Computed values

Q: What does rev-vdW-DF2//r2SCAN+rVV10 give for a full inhibitor layer of aniline (bound by aniline → C6H6N* + ½ H2) on clean W(110) (1.48 nm² supercell, coverage of 2.0 molecules/nm²) (remark: r2SCAN+rVV10 missed its lab check on layers' densities and losses; the full layer's count is a toss-up)?
A: The average reaction energy per molecule is -2.60 eV and the energy change on re-adsorption of the most loosely bound inhibitor molecule is -2.50 eV.